First-principles data

Crystal	Space group	Theory	Shear modulus [GPa]	Young's modulus [GPa]	Poisson ratio	Density [g/cm³]	Hydrostatic bulk modulus [GPa]	Universal anisotropy index
LaAu<sub>2</sub>GaAl	I-4m2	r²SCAN	32.4	87.8	0.36	9.94	101	1.0
Sc<sub>2</sub>SiS	R-3m	r²SCAN	47.7	121	0.26	3.24	85.0	1.2
rhodium vanadate	Cmcm	r²SCAN	55.8	143	0.28	5.02	101	0.48
Y<sub>2</sub>Ni<sub>3</sub>PtGa<sub>2</sub>	P3m1	r²SCAN	43.1	113	0.32	8.42	98.3	0.27
Li<sub>4</sub>Ca(BO<sub>3</sub>)<sub>2</sub>	Pnnm	r²SCAN	38.5	101	0.31	2.40	85.7	0.48
YRh<sub>4</sub>Ga<sub>3</sub>	R-3m	r²SCAN	55.2	148	0.34	9.77	151	0.41
CsBiCl14	P1	r2SCAN+rVV10	2.4	6.7	0.37	2.60	7.9	1.9
SrPtGe<sub>2</sub>	Cmcm	r²SCAN	34.0	89.8	0.32	8.18	81.5	0.27
SrCaPd<sub>5</sub>Ge<sub>2</sub>	P4/mmm	r²SCAN	27.2	74.3	0.36	7.92	91.2	0.63
Mg<sub>2</sub>In	P-1	r²SCAN	18.9	49.8	0.32	4.03	45.1	0.24
LaRu<sub>4</sub>P<sub>4</sub>	P4/mmm	r²SCAN	48.8	131	0.34	6.87	130	3.6
La<sub>4</sub>ScMg<sub>3</sub>	P4/mmm	r²SCAN	21.0	52.4	0.25	4.44	34.7	2.4